First-principles data

According to HSE06, Li₃LaSb₂ in P3̄m1, No. 164 has a theoretical smallest valence-to-conduction band gap at the same k-point of 1.109 eV.

According to vdW-DF-C09, Re₂CoSn₃ in Cmmm, No. 65 has an atomic volume of 19 Å^3/atom.

According to PET-OMAD-S (machine-learned potential), HfSiO₄ (hafnium orthosilicate) in I4₁/amd, No. 141 has a bulk modulus B of 222 GPa.

At the PBEsol level, InGa₂Al₂Sb₅ in Imm2, No. 44 shows an orientationally averaged effective hole mass (harmonic average) of 0.078 m_0, a polycrystalline shear modulus in the Voigt-Reuss-Hill approximation of 27.79 GPa, a Hill-averaged Young's modulus of 70.45 GPa, a polycrystalline Poisson's ratio ν (Hill average) of 0.268 and a Vickers hardness (empirical model) of 4.196 GPa.

At the HSE06 level, LaLiOSe in P4/nmm, No. 129 (remark: doubtful: it includes the strain energy of another functional's geometry) shows an E_f of -2.6 eV atom⁻¹.

According to r²SCAN, SrCuO₂ in Cmcm, No. 63 (at p = 7.5 GPa) has a DOS near EF (about ±0.2 eV) of 0.164 states/eV per atom.

At the HSE06 level, Ca6HfO8 in Fm-3m shows a theoretical band-gap energy of 5.8 eV.

At the r2SCAN+D3(BJ)-ATM level, ScZn₃InO₆ in R3m, No. 160 shows an atomic volume of 12 Å^3/atom.

According to r²SCAN, Mg₂GeSiN₄ in I4̄, No. 82 has an ε(0) of 9.

At the r²SCAN level, MgGaAlSeS₂Te in P1, No. 1 ((001) plane strained biaxially by +1.6%) shows an atomic volume of 26 Å^3/atom.

According to HSE06, La₅TiAl₂C₂ in I4/mmm, No. 139 (remark: doubtful: the cell and its end members may not have kept one structure) has an energy relative to the composition-weighted average of Ti₃AlC and La₃AlC in their Pm3̄m forms of 88.48 meV per atom.

At the r2SCAN+SOC level, PdAuCuSn₂ in P3m1, No. 156 shows a DOS near EF (about ±0.2 eV) of 0.310 states/eV per atom.